r2SCAN+rVV10 run on BaCu2SnSe4 in Ama2 finished: rms displacement at 298 K (Sn, a) = 0.099 Å, rms displacement at 298 K (Sn, b) = 0.112 Å, rms displacement at 298 K (Sn, c) = 0.099 Å, rms displacement at 298 K (Se, a) = 0.103 Å, rms displacement at 298 K (Se, b) = 0.114 Å, rms displacement at 298 K (Se, c) = 0.106 Å
r2SCAN meta-GGA run on LaPd2Si2 in I4/mmm finished: rms displacement at 298 K (La, c) = 0.076 Å, rms displacement at 298 K (La, perpendicular to c) = 0.073 Å, rms displacement at 298 K (Pd, c) = 0.081 Å, rms displacement at 298 K (Pd, perpendicular to c) = 0.094 Å, rms displacement at 298 K (Si, c) = 0.080 Å, rms displacement at 298 K (Si, perpendicular to c) = 0.082 Å